First-principles data

When an O atom (bonded to 3 In; 3.94 Å from the defect) at an O vacancy (charge +2; the missing O was bonded to 1 In and 2 Zn; nearest metals Zn at 2.2 Å, In at 2.4 Å, Zn at 3.0 Å, Ga at 3.1 Å and Ga at 3.2 Å) in low-density amorphous InGaZnO<sub>4</sub> (5.24 g/cm³) is calculated with HSE06 on r2SCAN geometries (remark: such values missed their lab check; a learned potential made the glass), the quadrupole coupling C_Q of ¹⁷O is 5.28 MHz.